Relaxed structures from a DFT study of SiH3SiH2 adsorbed on Si-terminated CoSi2(111) precovered with 9.0 Cl per nm²

They can include metastable forms and reference structures, such as a clean host or a free molecule. Learned potentials proposed many of the starting structures, and made any amorphous part.

A slab (Cl10Co36H5Si74), relaxed in rev-vdW-DF2 with the first 54 atoms held:
125
Lattice="11.3475 0 0 -5.6737 9.8272 0 0 0 30" pbc="T T F"
Si 0 2.184 6
Si 3.783 2.184 6
Si 7.565 2.184 6
Si -1.891 5.46 6
Si 1.891 5.46 6
Si 5.674 5.46 6
Si -3.782 8.735 6
Si 0 8.735 6
Si 3.783 8.735 6
Co 1.891 1.092 6.772
Co 5.674 1.092 6.772
Co 9.456 1.092 6.772
Co 0 4.368 6.772
Co 3.783 4.368 6.772
Co 7.565 4.368 6.772
Co -1.891 7.643 6.772
Co 1.891 7.643 6.772
Co 5.674 7.643 6.772
Si 0 0 7.544
Si 3.783 0 7.544
Si 7.565 0 7.544
Si -1.891 3.276 7.544
Si 1.891 3.276 7.544
Si 5.674 3.276 7.544
Si -3.783 6.552 7.544
Si 0 6.552 7.544
Si 3.783 6.552 7.544
Si 1.891 1.092 9.088
Si 5.674 1.092 9.088
Si 9.456 1.092 9.088
Si 0 4.368 9.088
Si 3.783 4.368 9.088
Si 7.565 4.368 9.088
Si -1.891 7.643 9.088
Si 1.891 7.643 9.088
Si 5.674 7.643 9.088
Co 0 0 9.861
Co 3.783 0 9.861
Co 7.565 0 9.861
Co -1.891 3.276 9.861
Co 1.891 3.276 9.861
Co 5.674 3.276 9.861
Co -3.783 6.552 9.861
Co 0 6.552 9.861
Co 3.783 6.552 9.861
Si 0 2.184 10.633
Si 3.783 2.184 10.633
Si 7.565 2.184 10.633
Si -1.891 5.46 10.633
Si 1.891 5.46 10.633
Si 5.674 5.46 10.633
Si -3.782 8.735 10.633
Si 0 8.735 10.633
Si 3.783 8.735 10.633
Si -1.885 3.295 12.17
Si 1.895 3.292 12.164
Si 5.697 3.269 12.17
Si 3.78 6.542 12.184
Si 7.55 6.538 12.171
Si 0 6.559 12.182
Si -1.877 9.817 12.166
Si 1.904 9.825 12.183
Si 5.66 9.816 12.167
Co -0.006 2.196 12.949
Co 3.804 2.191 12.938
Co -3.787 8.713 12.948
Co 7.599 2.186 12.955
Co 5.663 5.436 12.962
Co -1.902 5.482 12.959
Co 1.883 5.472 12.978
Co 0.02 8.735 12.977
Co 3.778 8.717 12.982
Si 1.897 1.09 13.556
Si 5.683 1.101 13.689
Si 9.48 1.069 13.721
Si -0.012 4.372 13.701
Si 3.752 4.36 13.72
Si 7.565 4.369 13.729
Si 5.676 7.632 13.705
Si -1.884 7.675 13.721
Si 1.892 7.644 13.777
Si -0.006 2.206 15.239
Si 3.783 2.175 15.222
Si 7.635 2.161 15.204
Si 5.601 5.424 15.213
Si -1.912 5.544 15.212
Si -3.81 8.736 15.236
Si 1.829 5.444 15.264
Si 3.816 8.701 15.272
Si 0 8.797 15.263
Co 1.883 1.096 15.781
Co 5.715 1.15 15.994
Co -0.08 4.395 16.019
Co 5.678 7.579 16.026
Co 9.515 1.016 16.073
Co 3.667 4.354 16.071
Co 7.558 4.374 16.113
Co -1.865 7.751 16.071
Co 1.882 7.644 16.196
Si 5.657 3.293 16.488
Si 9.442 3.269 16.525
Si -3.778 6.561 16.524
Si 3.711 6.513 16.617
Si -0.017 6.627 16.595
Si 1.938 9.811 16.598
Si 3.735 0.147 16.712
Si 1.781 3.175 16.709
Si -5.541 9.803 16.722
Cl 6.615 1.004 18.213
Cl 9.643 2.042 18.241
Cl 4.515 3.71 18.216
Cl -2.808 7.355 18.234
Cl -0.321 5.314 18.263
Cl 5.025 6.906 18.272
Cl 7.567 4.393 18.407
Si 1.878 7.75 18.594
Cl 3.679 0.411 18.795
Cl 1.583 2.981 18.79
Cl -5.281 9.722 18.805
H 0.508 8.19 19.041
H 2.807 8.871 18.99
H 3.383 5.182 20.147
Si 2.355 6.234 20.359
H 1.095 5.607 20.855
H 2.865 7.17 21.411

A slab (Cl10Co36H5Si74), relaxed in rev-vdW-DF2 with the first 54 atoms held:
125
Lattice="11.3475 0 0 -5.6737 9.8272 0 0 0 30" pbc="T T F"
Si 0 2.184 6
Si 3.783 2.184 6
Si 7.565 2.184 6
Si -1.891 5.46 6
Si 1.891 5.46 6
Si 5.674 5.46 6
Si -3.782 8.735 6
Si 0 8.735 6
Si 3.783 8.735 6
Co 1.891 1.092 6.772
Co 5.674 1.092 6.772
Co 9.456 1.092 6.772
Co 0 4.368 6.772
Co 3.783 4.368 6.772
Co 7.565 4.368 6.772
Co -1.891 7.643 6.772
Co 1.891 7.643 6.772
Co 5.674 7.643 6.772
Si 0 0 7.544
Si 3.783 0 7.544
Si 7.565 0 7.544
Si -1.891 3.276 7.544
Si 1.891 3.276 7.544
Si 5.674 3.276 7.544
Si -3.783 6.552 7.544
Si 0 6.552 7.544
Si 3.783 6.552 7.544
Si 1.891 1.092 9.088
Si 5.674 1.092 9.088
Si 9.456 1.092 9.088
Si 0 4.368 9.088
Si 3.783 4.368 9.088
Si 7.565 4.368 9.088
Si -1.891 7.643 9.088
Si 1.891 7.643 9.088
Si 5.674 7.643 9.088
Co 0 0 9.861
Co 3.783 0 9.861
Co 7.565 0 9.861
Co -1.891 3.276 9.861
Co 1.891 3.276 9.861
Co 5.674 3.276 9.861
Co -3.783 6.552 9.861
Co 0 6.552 9.861
Co 3.783 6.552 9.861
Si 0 2.184 10.633
Si 3.783 2.184 10.633
Si 7.565 2.184 10.633
Si -1.891 5.46 10.633
Si 1.891 5.46 10.633
Si 5.674 5.46 10.633
Si -3.782 8.735 10.633
Si 0 8.735 10.633
Si 3.783 8.735 10.633
Si 3.803 0.002 12.16
Si 1.909 3.291 12.172
Si 5.688 3.258 12.174
Si 9.458 3.256 12.164
Si 3.794 6.545 12.19
Si 7.531 6.517 12.157
Si 0.023 6.556 12.171
Si 1.912 9.819 12.192
Si 5.655 9.818 12.165
Co -0.005 2.192 12.941
Co -1.898 5.433 12.901
Co -3.806 8.711 12.93
Co 3.799 2.175 12.982
Co 7.589 2.183 12.971
Co 5.655 5.424 12.964
Co 1.902 5.476 12.982
Co 0.02 8.744 13.023
Co 3.799 8.714 13.007
Si -1.916 7.618 13.51
Si 1.883 1.079 13.556
Si 5.693 1.124 13.74
Si 9.476 1.073 13.729
Si -0.002 4.375 13.677
Si 7.57 4.385 13.731
Si 5.694 7.612 13.748
Si 3.765 4.355 13.753
Si 1.92 7.646 13.794
Si 0.016 2.225 15.221
Si 7.628 2.228 15.231
Si 5.637 5.424 15.226
Si -1.895 5.598 15.161
Si 3.839 2.184 15.287
Si 1.868 5.472 15.275
Si -3.789 8.735 15.251
Si 3.89 8.702 15.316
Si 0.146 8.884 15.295
Co -1.763 7.813 15.726
Co 1.906 1.109 15.778
Co -0.051 4.439 15.972
Co 9.529 1.054 16.072
Co 5.77 1.22 16.091
Co 3.703 4.356 16.095
Co 7.621 4.541 16.095
Co 5.782 7.541 16.094
Co 1.944 7.658 16.226
Si -1.882 3.326 16.457
Si -0.032 6.694 16.544
Si 3.758 6.516 16.645
Si 3.767 0.073 16.672
Si 1.769 3.199 16.687
Si 5.725 3.354 16.691
Si -5.531 9.81 16.724
Si 1.997 9.822 16.66
Si -3.471 6.77 16.778
Cl 9.606 2.151 18.222
Cl -0.389 5.382 18.203
Cl 6.598 0.889 18.297
Cl 4.255 3.669 18.261
Cl 7.185 4.108 18.295
Cl 5.064 6.856 18.287
Si 1.918 7.684 18.633
Cl 3.606 0.217 18.747
Cl 1.437 2.954 18.75
Cl -3.176 7.009 18.837
Cl -5.381 9.742 18.809
H 0.543 8.108 19.073
H 2.844 8.791 19.069
H 3.537 5.303 20.362
Si 2.33 6.171 20.416
H 1.13 5.346 20.737
H 2.526 7.161 21.523

A slab (Cl10Co36H5Si74), relaxed in rev-vdW-DF2 with the first 54 atoms held:
125
Lattice="11.3475 0 0 -5.6737 9.8272 0 0 0 30" pbc="T T F"
Si 0 2.184 6
Si 3.783 2.184 6
Si 7.565 2.184 6
Si -1.891 5.46 6
Si 1.891 5.46 6
Si 5.674 5.46 6
Si -3.782 8.735 6
Si 0 8.735 6
Si 3.783 8.735 6
Co 1.891 1.092 6.772
Co 5.674 1.092 6.772
Co 9.456 1.092 6.772
Co 0 4.368 6.772
Co 3.783 4.368 6.772
Co 7.565 4.368 6.772
Co -1.891 7.643 6.772
Co 1.891 7.643 6.772
Co 5.674 7.643 6.772
Si 0 0 7.544
Si 3.783 0 7.544
Si 7.565 0 7.544
Si -1.891 3.276 7.544
Si 1.891 3.276 7.544
Si 5.674 3.276 7.544
Si -3.783 6.552 7.544
Si 0 6.552 7.544
Si 3.783 6.552 7.544
Si 1.891 1.092 9.088
Si 5.674 1.092 9.088
Si 9.456 1.092 9.088
Si 0 4.368 9.088
Si 3.783 4.368 9.088
Si 7.565 4.368 9.088
Si -1.891 7.643 9.088
Si 1.891 7.643 9.088
Si 5.674 7.643 9.088
Co 0 0 9.861
Co 3.783 0 9.861
Co 7.565 0 9.861
Co -1.891 3.276 9.861
Co 1.891 3.276 9.861
Co 5.674 3.276 9.861
Co -3.783 6.552 9.861
Co 0 6.552 9.861
Co 3.783 6.552 9.861
Si 0 2.184 10.633
Si 3.783 2.184 10.633
Si 7.565 2.184 10.633
Si -1.891 5.46 10.633
Si 1.891 5.46 10.633
Si 5.674 5.46 10.633
Si -3.782 8.735 10.633
Si 0 8.735 10.633
Si 3.783 8.735 10.633
Si -1.887 3.293 12.164
Si 1.915 3.27 12.17
Si 5.68 3.295 12.17
Si -0.003 6.543 12.183
Si 3.767 6.539 12.171
Si -3.783 6.56 12.182
Si -5.66 9.817 12.166
Si -1.878 9.826 12.183
Si 1.878 9.816 12.167
Co 0.022 2.191 12.938
Co 7.559 2.196 12.949
Co 3.778 8.713 12.948
Co 3.817 2.186 12.955
Co 1.88 5.436 12.962
Co -1.9 5.472 12.978
Co 5.663 5.483 12.959
Co -3.763 8.736 12.977
Co -0.005 8.718 12.982
Si 9.462 1.09 13.556
Si 1.901 1.102 13.689
Si 5.698 1.069 13.721
Si -0.03 4.361 13.72
Si 3.783 4.37 13.729
Si 7.553 4.372 13.701
Si 1.893 7.633 13.705
Si 5.681 7.675 13.721
Si -1.89 7.644 13.777
Si 0.001 2.176 15.222
Si 3.852 2.162 15.204
Si 7.559 2.207 15.239
Si 1.818 5.424 15.213
Si 5.653 5.545 15.212
Si 3.755 8.736 15.237
Si -1.954 5.444 15.264
Si 0.033 8.701 15.272
Si -3.782 8.797 15.263
Co 9.448 1.097 15.781
Co 1.932 1.151 15.994
Co 7.485 4.396 16.019
Co 1.895 7.58 16.026
Co 5.733 1.016 16.073
Co -0.116 4.354 16.071
Co 3.776 4.375 16.112
Co 5.7 7.752 16.072
Co -1.901 7.644 16.197
Si 1.875 3.294 16.488
Si 5.659 3.269 16.524
Si 3.787 6.562 16.525
Si -0.072 6.514 16.617
Si -3.799 6.628 16.595
Si -1.845 9.811 16.598
Si -0.048 0.149 16.713
Si 9.346 3.176 16.71
Si 2.024 9.804 16.723
Cl 2.833 1.004 18.213
Cl 5.86 2.044 18.241
Cl 0.732 3.711 18.216
Cl 4.758 7.357 18.234
Cl 7.243 5.315 18.262
Cl 1.243 6.907 18.272
Cl 3.784 4.395 18.407
Si -1.905 7.75 18.594
Cl -0.104 0.413 18.796
Cl 9.148 2.982 18.792
Cl 2.284 9.724 18.806
H -3.275 8.19 19.042
H -0.977 8.869 18.991
H -0.398 5.184 20.149
Si -1.429 6.234 20.358
H -2.688 5.605 20.854
H -0.924 7.172 21.411

A slab (Cl10Co36H5Si74), relaxed in rev-vdW-DF2 with the first 54 atoms held:
125
Lattice="11.3475 0 0 -5.6737 9.8272 0 0 0 30" pbc="T T F"
Si 0 2.184 6
Si 3.783 2.184 6
Si 7.565 2.184 6
Si -1.891 5.46 6
Si 1.891 5.46 6
Si 5.674 5.46 6
Si -3.782 8.735 6
Si 0 8.735 6
Si 3.783 8.735 6
Co 1.891 1.092 6.772
Co 5.674 1.092 6.772
Co 9.456 1.092 6.772
Co 0 4.368 6.772
Co 3.783 4.368 6.772
Co 7.565 4.368 6.772
Co -1.891 7.643 6.772
Co 1.891 7.643 6.772
Co 5.674 7.643 6.772
Si 0 0 7.544
Si 3.783 0 7.544
Si 7.565 0 7.544
Si -1.891 3.276 7.544
Si 1.891 3.276 7.544
Si 5.674 3.276 7.544
Si -3.783 6.552 7.544
Si 0 6.552 7.544
Si 3.783 6.552 7.544
Si 1.891 1.092 9.088
Si 5.674 1.092 9.088
Si 9.456 1.092 9.088
Si 0 4.368 9.088
Si 3.783 4.368 9.088
Si 7.565 4.368 9.088
Si -1.891 7.643 9.088
Si 1.891 7.643 9.088
Si 5.674 7.643 9.088
Co 0 0 9.861
Co 3.783 0 9.861
Co 7.565 0 9.861
Co -1.891 3.276 9.861
Co 1.891 3.276 9.861
Co 5.674 3.276 9.861
Co -3.783 6.552 9.861
Co 0 6.552 9.861
Co 3.783 6.552 9.861
Si 0 2.184 10.633
Si 3.783 2.184 10.633
Si 7.565 2.184 10.633
Si -1.891 5.46 10.633
Si 1.891 5.46 10.633
Si 5.674 5.46 10.633
Si -3.782 8.735 10.633
Si 0 8.735 10.633
Si 3.783 8.735 10.633
Si 3.791 0.002 12.182
Si 1.911 3.277 12.172
Si 5.665 3.279 12.178
Si 9.448 3.251 12.161
Si 0.024 6.559 12.163
Si 3.802 6.553 12.184
Si 7.539 6.561 12.174
Si 1.916 9.819 12.178
Si 5.666 9.807 12.177
Co 0.006 2.152 12.945
Co 7.561 2.172 12.938
Co -1.902 5.462 12.89
Co 0.034 8.727 12.949
Co 3.78 2.185 12.974
Co 1.922 5.475 13
Co 5.671 5.455 12.996
Co -3.794 8.742 12.953
Co 3.791 8.725 13.01
Si -0.01 4.349 13.526
Si 1.886 1.094 13.744
Si 5.671 1.097 13.701
Si 9.465 1.098 13.732
Si 7.571 4.364 13.702
Si -1.898 7.646 13.652
Si 3.794 4.365 13.776
Si 1.918 7.646 13.769
Si 5.677 7.642 13.763
Si -1.88 5.436 15.143
Si 7.562 2.223 15.189
Si 0.007 8.701 15.191
Si -3.802 8.769 15.228
Si 0.008 2.196 15.266
Si 3.743 2.205 15.253
Si 2 5.506 15.299
Si 5.675 5.459 15.286
Si 3.819 8.751 15.315
Co 0.059 4.45 15.739
Co 5.658 1.106 16.02
Co 7.656 4.375 16.039
Co -1.898 7.659 15.991
Co 1.856 1.113 16.081
Co 9.449 1.187 16.055
Co 3.781 4.389 16.147
Co 5.682 7.675 16.121
Co 1.9 7.672 16.263
Si 7.537 0.045 16.5
Si -0.035 6.516 16.512
Si -3.698 6.55 16.509
Si -1.862 9.771 16.569
Si 5.706 3.245 16.658
Si -1.666 3.412 16.732
Si 11.285 0.069 16.826
Si 1.735 3.339 16.752
Si 3.799 6.586 16.843
H 2.136 8.389 17.577
Cl 5.576 0.447 18.249
Cl 2.617 0.555 18.209
Cl 8.507 0.887 18.185
Cl 7.124 3.875 18.212
Si -1.564 7.206 18.215
Cl 4.255 3.597 18.258
Cl 6.653 7.111 18.301
Si 1.146 7.015 18.496
Cl -1.428 3.501 18.828
H -2.064 5.934 18.796
Cl 1.488 3.301 18.853
Cl 11.187 0.078 18.953
Cl 3.763 6.75 19.033
H 1.257 5.67 19.086
H -1.612 8.239 19.283
H 1.053 8.104 19.503

A slab (Cl10Co36Si72), relaxed in rev-vdW-DF2 with the first 54 atoms held:
118
Lattice="11.3475 0 0 -5.6737 9.8272 0 0 0 30" pbc="T T F"
Si 0 2.184 6
Si 3.783 2.184 6
Si 7.565 2.184 6
Si -1.891 5.46 6
Si 1.891 5.46 6
Si 5.674 5.46 6
Si -3.782 8.735 6
Si 0 8.735 6
Si 3.783 8.735 6
Co 1.891 1.092 6.772
Co 5.674 1.092 6.772
Co 9.456 1.092 6.772
Co 0 4.368 6.772
Co 3.783 4.368 6.772
Co 7.565 4.368 6.772
Co -1.891 7.643 6.772
Co 1.891 7.643 6.772
Co 5.674 7.643 6.772
Si 0 0 7.544
Si 3.783 0 7.544
Si 7.565 0 7.544
Si -1.891 3.276 7.544
Si 1.891 3.276 7.544
Si 5.674 3.276 7.544
Si -3.783 6.552 7.544
Si 0 6.552 7.544
Si 3.783 6.552 7.544
Si 1.891 1.092 9.088
Si 5.674 1.092 9.088
Si 9.456 1.092 9.088
Si 0 4.368 9.088
Si 3.783 4.368 9.088
Si 7.565 4.368 9.088
Si -1.891 7.643 9.088
Si 1.891 7.643 9.088
Si 5.674 7.643 9.088
Co 0 0 9.861
Co 3.783 0 9.861
Co 7.565 0 9.861
Co -1.891 3.276 9.861
Co 1.891 3.276 9.861
Co 5.674 3.276 9.861
Co -3.783 6.552 9.861
Co 0 6.552 9.861
Co 3.783 6.552 9.861
Si 0 2.184 10.633
Si 3.783 2.184 10.633
Si 7.565 2.184 10.633
Si -1.891 5.46 10.633
Si 1.891 5.46 10.633
Si 5.674 5.46 10.633
Si -3.782 8.735 10.633
Si 0 8.735 10.633
Si 3.783 8.735 10.633
Si 0.012 0.008 12.164
Si 3.791 0.003 12.153
Si 7.586 0.007 12.164
Si -1.87 3.28 12.185
Si 1.895 3.276 12.169
Si 5.708 3.278 12.173
Si -0.001 6.519 12.173
Si 3.8 6.52 12.172
Si 7.576 6.521 12.177
Co 3.794 2.204 12.935
Co -3.757 8.728 12.932
Co -0.011 8.723 12.932
Co 0.004 2.189 12.982
Co 7.609 2.188 12.986
Co 1.903 5.439 12.994
Co 5.681 5.428 13.016
Co -1.889 5.455 12.992
Co 3.797 8.737 12.964
Si 1.908 1.09 13.609
Si 5.677 1.093 13.573
Si 1.888 7.645 13.553
Si 5.692 7.651 13.579
Si 0.001 4.361 13.743
Si -1.883 7.648 13.726
Si 9.485 1.068 13.757
Si 3.769 4.351 13.764
Si 7.583 4.358 13.785
Si 3.778 2.153 15.234
Si -3.796 8.687 15.219
Si -0.023 8.77 15.235
Si 0.014 2.174 15.287
Si 7.672 2.152 15.273
Si 5.626 5.329 15.302
Si 1.918 5.392 15.309
Si -1.903 5.507 15.27
Si 3.803 8.73 15.307
Co 5.745 1.112 15.81
Co 5.657 7.522 15.814
Co 1.885 7.622 15.773
Co 1.898 1.023 15.854
Co 9.517 1.021 16.109
Co 3.722 4.289 16.132
Co -0.026 4.375 16.065
Co -1.881 7.704 16.076
Co 7.593 4.342 16.169
Si 0.045 6.634 16.528
Si 5.707 3.163 16.599
Si -1.854 3.262 16.628
Si 7.491 6.555 16.58
Si 3.86 0.11 16.689
Si 1.815 3.145 16.734
Si 3.729 6.567 16.687
Si 1.856 9.747 16.661
Si 5.752 9.653 16.697
Cl -2.771 7.336 18.242
Cl 9.624 1.965 18.302
Cl 4.557 3.718 18.294
Cl 0.044 5.546 18.349
Cl 7.616 4.366 18.466
Cl 1.621 9.525 18.724
Cl 3.971 0.393 18.756
Cl 1.576 2.791 18.784
Cl 3.615 6.76 18.76
Cl -5.4 9.371 18.758
